Relaxed structures from a DFT study of these cases:
- atomic C on the Mo(111) surface; 1.9 C atoms/nm²
- subsurface interstitial C under the Mo(111) surface; 1.9 C atoms/nm²
- inward diffusion of C at the Mo(111) surface; 1.9 C atoms/nm²
- outward diffusion of C at the Mo(111) surface; 1.9 C atoms/nm²
- the transition state for diffusion of C into the Mo(111) surface; 1.9 C atoms/nm²

They can include metastable forms, forms that only their symmetry keeps from distorting, and reference structures, such as a clean host or a free molecule. Many lattices were held, and may come from another functional. Learned potentials proposed many of the starting structures, and made any amorphous part.

A slab (1 C and 36 Mo atoms), relaxed in rev-vdW-DF2 with the first 9 atoms held:
37
Lattice="7.7127 0 0 -3.8564 6.6794 0 0 0 23.5" pbc="T T F"
Mo 2.571 0 5.5
Mo -1.286 2.227 5.5
Mo 2.571 4.453 5.5
Mo 5.142 0 6.409
Mo 1.286 2.227 6.409
Mo -2.571 4.453 6.409
Mo 0 0 7.318
Mo 3.856 2.227 7.318
Mo 0 4.453 7.318
Mo 2.569 0.002 8.074
Mo -1.286 2.226 8.076
Mo 2.569 4.451 8.074
Mo 5.144 -0.001 9.056
Mo 1.286 2.227 9.054
Mo -2.569 4.453 9.056
Mo 3.854 2.226 9.959
Mo -0.004 4.459 9.967
Mo 3.852 6.673 9.967
Mo -1.279 2.226 10.871
Mo 2.568 4.461 10.888
Mo -1.288 6.672 10.888
Mo 5.129 0 11.804
Mo 1.288 2.226 11.773
Mo 5.129 4.453 11.804
Mo 0.003 0.03 12.741
Mo 3.858 2.226 12.68
Mo 0.003 4.423 12.741
Mo 6.377 2.227 13.654
Mo 2.56 4.511 13.681
Mo -1.296 6.621 13.681
Mo 1.481 2.226 14.384
Mo 5.088 4.468 14.433
Mo 1.232 6.665 14.433
Mo 3.904 2.226 15.179
Mo -0.088 0.192 15.259
Mo -0.089 4.262 15.259
C -0.291 2.227 15.537

A slab (1 C and 36 Mo atoms), relaxed in rev-vdW-DF2 with the first 9 atoms held:
37
Lattice="7.7127 0 0 -3.8564 6.6794 0 0 0 23.5" pbc="T T F"
Mo 2.571 0 5.5
Mo -1.286 2.227 5.5
Mo 2.571 4.453 5.5
Mo 5.142 0 6.409
Mo 1.286 2.227 6.409
Mo -2.571 4.453 6.409
Mo 0 0 7.318
Mo 3.856 2.227 7.318
Mo 0 4.453 7.318
Mo 2.571 0.003 8.075
Mo 6.428 2.224 8.075
Mo 2.569 4.453 8.074
Mo 5.141 0.008 9.052
Mo 1.285 2.218 9.052
Mo 5.14 4.453 9.07
Mo -0.003 4.453 9.932
Mo 3.86 2.244 9.969
Mo 3.86 6.662 9.97
Mo 6.414 2.236 10.894
Mo 2.598 4.453 10.872
Mo -1.299 6.67 10.894
Mo 5.132 0.036 11.776
Mo 1.276 2.191 11.776
Mo -2.562 4.453 11.892
Mo 0.115 4.453 12.56
Mo 7.652 0.013 12.74
Mo 3.795 2.214 12.74
Mo 6.319 2.302 13.691
Mo 2.527 4.453 13.681
Mo -1.394 6.604 13.692
C -1.508 4.453 13.813
Mo 1.207 2.241 14.412
Mo 1.207 6.665 14.412
Mo 4.618 4.453 14.954
Mo 7.53 0.19 15.241
Mo 3.674 2.038 15.241
Mo 0.073 4.453 15.179

A slab (1 C and 36 Mo atoms), relaxed in rev-vdW-DF2 with the first 9 atoms held:
37
Lattice="7.7127 0 0 -3.8564 6.6794 0 0 0 23.5" pbc="T T F"
Mo 2.571 0 5.5
Mo -1.286 2.227 5.5
Mo 2.571 4.453 5.5
Mo 5.142 0 6.409
Mo 1.286 2.227 6.409
Mo -2.571 4.453 6.409
Mo 0 0 7.318
Mo 3.856 2.227 7.318
Mo 0 4.453 7.318
Mo 2.555 0.028 8.044
Mo -1.282 2.229 8.078
Mo 2.567 4.452 8.078
Mo 5.188 0.02 9.067
Mo 1.294 2.211 9.1
Mo 5.101 4.423 9.067
Mo -0.112 4.647 9.828
Mo 3.899 2.165 10.015
Mo 3.889 6.612 10.015
Mo -1.189 2.169 10.942
C 0.707 3.227 10.907
Mo 2.572 4.341 10.942
Mo -1.248 6.614 10.951
Mo 5.195 4.356 11.88
Mo 1.343 6.584 11.88
Mo 1.475 1.897 12.129
Mo 3.991 2.102 12.814
Mo 0.096 4.286 12.775
Mo 3.897 6.501 12.814
Mo -1.165 2.064 13.815
Mo 2.652 4.268 13.814
Mo -1.177 6.491 13.861
Mo -2.473 4.3 14.521
Mo 1.369 6.518 14.521
Mo 1.396 2.035 14.645
Mo 4.014 2.073 15.275
Mo 0.084 4.306 15.252
Mo 3.91 6.466 15.275

A slab (1 C and 36 Mo atoms), relaxed in rev-vdW-DF2 with the first 9 atoms held:
37
Lattice="7.7127 0 0 -3.8564 6.6794 0 0 0 23.5" pbc="T T F"
Mo 2.571 0 5.5
Mo -1.286 2.227 5.5
Mo 2.571 4.453 5.5
Mo 5.142 0 6.409
Mo 1.286 2.227 6.409
Mo -2.571 4.453 6.409
Mo 0 0 7.318
Mo 3.856 2.227 7.318
Mo 0 4.453 7.318
Mo 6.426 2.224 8.08
Mo 2.572 4.456 8.077
Mo -1.289 6.678 8.072
Mo 5.141 0.003 9.059
Mo 1.28 2.228 9.06
Mo 5.14 4.453 9.06
Mo 0.001 0.005 9.979
Mo 3.85 2.232 9.953
Mo 0 4.446 9.955
Mo 2.564 0.004 10.881
Mo -1.28 2.22 10.903
Mo 2.573 4.465 10.885
Mo 1.276 2.218 11.816
Mo -2.568 4.458 11.794
Mo 1.283 6.676 11.764
Mo 3.871 2.263 12.703
Mo -0.002 4.441 12.713
Mo 7.677 0.028 12.805
Mo 2.632 0.021 13.585
Mo 2.555 4.45 13.618
Mo 6.415 2.244 13.684
Mo 5.069 0.028 14.412
Mo 1.285 2.207 14.47
Mo -2.556 4.521 14.455
C 0.977 0.091 14.837
Mo 3.888 2.327 15.166
Mo 0.044 4.437 15.182
Mo 3.244 5.984 15.625

A slab (1 C and 36 Mo atoms), relaxed in rev-vdW-DF2 with the first 9 atoms held:
37
Lattice="7.7127 0 0 -3.8564 6.6794 0 0 0 23.5" pbc="T T F"
Mo 2.571 0 5.5
Mo -1.286 2.227 5.5
Mo 2.571 4.453 5.5
Mo 5.142 0 6.409
Mo 1.286 2.227 6.409
Mo -2.571 4.453 6.409
Mo 0 0 7.318
Mo 3.856 2.227 7.318
Mo 0 4.453 7.318
Mo 2.571 0 8.08
Mo -1.283 2.228 8.075
Mo 2.573 4.451 8.075
Mo 5.136 0 9.049
Mo 1.282 2.22 9.063
Mo -2.574 4.459 9.063
Mo 0.031 -0.001 9.951
Mo 3.854 2.221 9.966
Mo -0.002 4.457 9.966
Mo 2.569 0 10.91
Mo -1.291 2.259 10.888
Mo 2.566 4.42 10.888
Mo 1.457 6.679 11.711
Mo 1.219 2.254 11.814
Mo 5.075 4.424 11.814
Mo 0.039 0 12.741
Mo 3.75 2.112 12.777
Mo -0.106 4.566 12.776
C -0.346 6.678 12.812
Mo 6.376 2.237 13.671
Mo 2.521 4.442 13.67
Mo 1.308 6.678 14.396
Mo 1.144 2.355 14.455
Mo 5 4.324 14.454
Mo -1.381 6.678 14.555
Mo 7.655 0 15.228
Mo 3.743 2.193 15.283
Mo -0.112 4.486 15.284

A slab (1 C and 36 Mo atoms), relaxed in rev-vdW-DF2 with the first 9 atoms held:
37
Lattice="7.7127 0 0 -3.8564 6.6794 0 0 0 23.5" pbc="T T F"
Mo 2.571 0 5.5
Mo -1.286 2.227 5.5
Mo 2.571 4.453 5.5
Mo 5.142 0 6.409
Mo 1.286 2.227 6.409
Mo -2.571 4.453 6.409
Mo 0 0 7.318
Mo 3.856 2.227 7.318
Mo 0 4.453 7.318
Mo 2.575 4.46 8.044
Mo 2.566 0.004 8.082
Mo -1.279 2.224 8.082
Mo 1.268 2.196 9.024
Mo 5.153 0.003 9.059
Mo -2.573 4.463 9.058
Mo 0.017 0.03 10.03
Mo 3.908 2.206 9.969
Mo -0.044 4.488 9.969
Mo 2.461 4.263 10.71
Mo 2.611 0.068 10.934
Mo -1.247 2.294 10.934
Mo 5.243 0.06 11.869
Mo 1.332 2.308 11.865
Mo -2.571 4.571 11.868
C 3.246 5.626 11.856
Mo 3.92 2.327 12.763
Mo 0.055 4.559 12.762
Mo 0.194 0.335 13.003
Mo 2.654 4.6 13.68
Mo 2.709 0.133 13.787
Mo -1.24 2.411 13.787
Mo 5.244 0.16 14.525
Mo -2.484 4.623 14.525
Mo 1.395 2.416 14.582
Mo 3.929 2.397 15.236
Mo 0.109 4.598 15.235
Mo 0.072 0.121 15.388
